Calculated properties

Compound; Space group; Method; Theoretical band gap Eg [eV]
Zr3PtNiMnAl3; P-6; HISS; 0.00